Simulation summary

formula	symmetry	system	functional	remark	surface energy per unit area [J m⁻²]	measured
Co	Fm-3m	(111) surface, 6.1 Å film	WC	doubtful: it includes the strain energy of another functional's geometry	2.48	Co (Fm-3m): mean surface energy = 2.282 J/m² (high temperature, near melting point)